Calculations on CaAu3Sn3 (space group P21/m) with rMS-RPBEl (remark: doubtful: it includes the strain energy of another functional's geometry) yield a ΔEf of -0.4 eV atom⁻¹.

With DFT-r2SCAN, we obtain for neutral Oᵢ in triclinic PSc₃Te (space group P-1, #2) (30-site supercell) a density of states within about 0.4 eV of the Fermi energy of 0.703 states/eV per atom.

Calculations on monoclinic CaPb₄Se₃Te₂ (space group Cm, #8) with SG4 yield a calculated band gap Eg of 0.9 eV.

With DFT-PBEsol, we obtain for tetragonal Cl₅NiRb₂ (space group I4mm, #107) a ΔEf of -1.3 eV atom⁻¹.

With r2SCAN+D3(BJ)-ATM+SOC, we obtain for orthorhombic Al₃Cu₂Sr (space group Cmcm, #63) a density of states within about 0.4 eV of the Fermi energy of 0.214 states/eV per atom.

With DFT-PBEsol, we obtain for Zr_Hf in L21 AlCo₂Hf (1 out of 8) a density of states within about 0.4 eV of the Fermi energy of 0.552 states/eV per atom, a spin polarization P close to the Fermi level of 32.63 %, a total spin moment ms of the cell of 7.751 μ_B and a highest spin magnetic moment among all atomic sites of 0.564 μ_B.

With DD-PBE0, we obtain for neutral V_P (site 5 of 7) in monoclinic B₃Ga₄P₇ (space group Cm, #8) (42-site supercell) a calculated largest gap near EF of 0.377 eV, a calculated electronic gap between occupied and empty levels of 0.377 eV, a total spin moment ms of the cell of 1 μ_B and a highest spin magnetic moment among all atomic sites of 0.308 μ_B.

Calculations on a sheet of rhombohedral strontium dithionate (space group R3, #146) (4L) with DFT-r2SCAN (remark: doubtful: the cells may differ in a second way, such as a distortion that only some of them made, so their differences needn't come from the stated change) yield a calculated lowest direct band-gap energy E_dir of 6.286 eV.

With DFT-HSE06, we obtain for orthorhombic As₃Pd₂Sr₃ (space group Cmcm, #63) a calculated band gap Eg of 0.0 eV.

With MACE-MPA-0 (machine-learned potential), we obtain for trigonal BaO₆PdSb (space group P312, #149) a volume per atom of 16 Å3/atom.

With DFT-PBEsol, we obtain for a neutral Sr-on-Ca antisite in SrCa2TeO6 (space group R-3) (40-atom cell) a calculated largest gap near EF of 3.307 eV and a calculated electronic gap between occupied and empty levels of 3.307 eV.

Calculations on orthorhombic Ag₃Al₄Ba₂Ga (space group C222, #21) with DFT-PBEsol yield a density of states within about 0.4 eV of the Fermi energy of 0.571 states/eV per atom.